DFT results

- Mg at the symmetric tilt GB in hcp Ru with boundary plane (11-23) and tilt axis [1-100], segregant areal density 1.21 nm^-2: RPBE (remark: the same calculation in r2SCAN missed its lab check) segregation energy from its most stable site in bulk Ru (negative if bound) (most stable site) -1.23 eV